Simulation summary

Within r2SCAN+rVV10, interstitial Ag in Cd6SnSe4S4 (P-42m, #111) is found to have a lattice volume expansion due to a single silver interstitial of 23.6 Å3 and an Ag-induced change in net cell magnetic moment (one atom added) of 0.00 μ_B.

Interstitial Ag in alpha-quartz germanium oxide was studied in r2SCAN, where its lattice volume expansion due to a single silver interstitial equals 24.2 Å3 and its Ag-induced change in net cell magnetic moment (one atom added) equals 0.00 μ_B.

Within r2SCAN+rVV10, interstitial Ag in olivine-type Mg2SnSe4 (remark: in a cell of 28 atoms) is found to have a lattice volume expansion due to a single silver interstitial of 22.2 Å3.

Within r2SCAN+rVV10, interstitial Ag in Mg30SnSe32 (Pm-3m, #221) is found to have a lattice volume expansion due to a single silver interstitial of 5.9 Å3 and an Ag-induced change in net cell magnetic moment (one atom added) of 0.95 μ_B.

Within r2SCAN+rVV10, interstitial Ag in Mg2GeTe4 (I-4, #82) is found to have a lattice volume expansion due to a single silver interstitial of 30.9 Å3 and an Ag-induced change in net cell magnetic moment (one atom added) of 0.00 μ_B.

Within r2SCAN, interstitial Ag in Lu3InCr6O24 (C2, #5) is found to have a lattice volume expansion due to a single silver interstitial of 5.3 Å3 and an Ag-induced change in net cell magnetic moment (one atom added) of 0.84 μ_B.

Within r2SCAN+rVV10, interstitial Ag in Mg6SnSe8 (Fm-3m, #225) is found to have a lattice volume expansion due to a single silver interstitial of 9.2 Å3 and an Ag-induced change in net cell magnetic moment (one atom added) of 0.00 μ_B.

Interstitial Ag in In2(CN2)3 (R-3c) was studied in r2SCAN, where its lattice volume expansion due to a single silver interstitial equals 3.5 Å3 and its Ag-induced change in net cell magnetic moment (one atom added) equals 0.00 μ_B.